DFT results

IrMo3Ta4 (Pmmm), +2.4% biaxial strain in the (001) plane / r2SCAN / maximum distance from Ta to its first-shell neighbors: 2.846 Å / lattice strain Δd/d_0 of the (001) planes: -2.340 %
PtCu5TaTi (Pmm2), -1.2% biaxial strain in the (001) plane / r2SCAN / maximum distance from Ta to its first-shell neighbors: 2.760 Å / lattice strain Δd/d_0 of the (001) planes: 1.335 %
Pt2TaS3Se3 (Cm), +2.4% biaxial strain in the (100) plane / r2SCAN+D3(BJ) / maximum distance from Ta to its first-shell neighbors: 3.045 Å / lattice strain Δd/d_0 of the (100) planes: -2.638 %
monoclinic TaBiBa2O6, +0.75% uniaxial strain along [001] / HSE06 / maximum distance from Ta to its first-shell neighbors: 1.996 Å / average lateral strain: -0.248 %
CsGeTaS5 (P-1) / r2SCAN / maximum distance from Ta to its first-shell neighbors: 2.599 Å
PtCoRhTa (Pmmm), +1% uniaxial strain along [001] / PBEsol / maximum distance from Ta to its first-shell neighbors: 2.727 Å / average lateral strain: -0.319 %
Hf3Ta4TiSi4 (Amm2), +1% biaxial strain in the (001) plane / r2SCAN / maximum distance from Ta to its first-shell neighbors: 3.373 Å / lattice strain Δd/d_0 of the (001) planes: -0.561 %
TiTaSi4 (P2/c), +0.75% biaxial strain in the (100) plane / r2SCAN / maximum distance from Ta to its first-shell neighbors: 3.265 Å / lattice strain Δd/d_0 of the (100) planes: -0.334 %
W12MoNb2Ta (Fmmm), at 8 GPa / r2SCAN / maximum distance from Ta to its first-shell neighbors: 2.741 Å / volumetric change: -2.591 %
TaSrNO2 (Pmc21), +1% uniaxial strain along [010] / HSE06 / maximum distance from Ta to its first-shell neighbors: 2.260 Å / average lateral strain: -0.209 %
TaV2 (Cmmm) / r2SCAN / maximum distance from Ta to its first-shell neighbors: 3.115 Å